With vdW-DF3-opt2, we obtain for Sc5S2 (C2/c) (remark: doubtful: it includes the strain energy of another functional's geometry) a formation enthalpy of -1.13 eV atom⁻¹.
Calculations on a Nb_Si center in wurtz-stannite Cu2HgSiS4 (1 in 4) with GGA-PBEsol (remark: doubtful: two programs disagree under PBEsol) yield a total spin magnetic moment of the cell of 0.926 μB and a max. atomic spin moment m_s of 0.380 μB.
Calculations on LaFe (R-3m, rhombohedral) with r²SCAN yield a density of states within about 0.4 eV of the Fermi energy of 1.069 states/eV per atom, a DOS spin polarization near E_F of -35.78 % and a max. atomic spin moment m_s of 2.655 μB.
Calculations on an Ag_Zn center (site 1 of 2) in Mg3Cd2Zn2O7 (Cm, monoclinic) (1 in 6) with mTASK yield a total spin magnetic moment of the cell of 0.999 μB and a max. atomic spin moment m_s of 0.352 μB.
With vdW-DF, we obtain for the (10-10) surface of Ba3FeSb2O6 (P-3m1, trigonal) (15.0 Å film) (remark: not the ground state) a net magnetic moment μ of 0.34 μ_B/atom.
Calculations on a Ca_Sr center in SrMg4Ge3 (P4/mmm, tetragonal) (1 in 4) with optB88-vdW (remark: doubtful: it includes the strain energy of another functional's geometry) yield a substitution energy of 0.43 eV.
With MS-PBEl, we obtain for the (10-11) surface of Hf3N2 (R-3c, rhombohedral) (6.8 Å film) a work function Φ of 2.92 eV.
With MVS, we obtain for Li2AgAsSe3S (Cm) a reciprocal of the direction-averaged inverse hole effective mass of 1.353 m₀.
Calculations on ordered Ta0.5Nb0.5Ge2 (C2/m, monoclinic) with GGA-PBEsol yield a formation enthalpy of -0.33 eV atom⁻¹.
Calculations on Sr6TeS4Se (C2/m, monoclinic) with MACE-MPA-0 (machine-learned potential) yield a bulk modulus B_0 of 42 GPa.
With GGA-PBEsol, we obtain for a Ta_Al^{0} center (next to 8 Al and 4 Ta) in TiTaRuAl5 (P4/mmm, tetragonal) (32-atom cell) a density of states within about 0.4 eV of the Fermi energy of 0.645 states/eV per atom.
Calculations on the (110) surface of La5Zn4Al (P4/mmm, tetragonal) (10.4 Å film) with r²SCAN yield a work function Φ of 2.88 eV.